Calculations on NaCaCO₃F (P6̄m2) with PBEsol yield a formation energy of -2.43 eV/atom.
With r2SCAN, we obtain for Pt3CuAl2 (P3m1) a formation energy of -0.35 eV/atom.
Calculations on Ga₃Al₃P₄As₂ (P3m1) with r2SCAN yield a formation energy of -0.59 eV/atom.
With MACE-MPA-0+D3(BJ) (machine-learned potential), we obtain for Ba₃Sc₄O₉ (R3̄) a formation energy of -3.45 eV/atom.
With r²SCAN+D3(BJ), we obtain for TaNb5N6 (P-62m) a formation energy of -1.37 eV/atom.
With LAK, we obtain for BaSc₂O₂ (I4/mmm) a formation energy of -2.46 eV/atom.
Calculations on HfRuTiSi₂ (I4̄m2) with r2SCAN yield a formation energy of -0.70 eV/atom.
Calculations on LaAgMgGa₄ (P4/mmm) with r2SCAN yield a formation energy of -0.27 eV/atom.
Calculations on Ge3Se5O (P1) with SCAN (remark: doubtful: it includes the strain energy of another functional's geometry) yield a formation energy of -0.39 eV/atom.
With WC, we obtain for Sc2Ni2Zn (Immm) (remark: doubtful: it includes the strain energy of another functional's geometry) a formation energy of -0.51 eV/atom.
With HSE06, we obtain for ZrPt₃S₈ (P3̄m1) (remark: doubtful: it includes the strain energy of another functional's geometry) a formation energy of -0.76 eV/atom.
With optB88-vdW, we obtain for GeO2 (Pnma) (remark: doubtful: it includes the strain energy of another functional's geometry) a formation energy of -1.75 eV/atom. In experiments on GeO2 (hexagonal, P3121), the formation enthalpy is -1.904 eV/atom (298 K).
Calculations on Hf₃Ru₂Ni (P4/mmm) with LDA (remark: doubtful: it includes the strain energy of another functional's geometry) yield a formation energy of -0.63 eV/atom.
With PBEsol, we obtain for MnFe₂S₄ (C2/m) (remark: doubtful: the cells may be in different spin or electronic states, so their differences needn't come from the stated change) a formation energy of -0.60 eV/atom.
Calculations on MgHg2ZnTe4 (R3m) with r2SCAN yield a formation energy of -0.48 eV/atom.
With SG4, we obtain for CsLi₅Bi₂ (P3m1) a formation energy of -0.45 eV/atom.
With LDA, we obtain for Sc₃In₂GaN₆ (P3m1) (remark: doubtful: it includes the strain energy of another functional's geometry) a formation energy of -1.13 eV/atom.
Calculations on Ti₃Fe₂Ga (P4/mmm) with MS-B86bl yield a formation energy of -0.41 eV/atom.
With r2SCAN, we obtain for TaNb₂W₂Mo (Cmmm) a formation energy of -0.06 eV/atom.
With r²SCAN+rVV10, we obtain for Hf₃SSe₅ (P3m1) a formation energy of -1.60 eV/atom.
Calculations on Sr₂CuSi (Amm2) with vdW-DF3-opt1 (remark: doubtful: it includes the strain energy of another functional's geometry) yield a formation energy of -0.30 eV/atom.
With r2SCAN, we obtain for ScNiC₂ (Amm2) a formation energy of -0.46 eV/atom.
With r²SCAN+SOC, we obtain for AuGaS₂ (I4̄2d) a formation energy of -0.45 eV/atom.
With PET-MAD-S 1.6 (machine-learned potential), we obtain for KRbGa₂F₆ (P1) a formation energy of -2.81 eV/atom.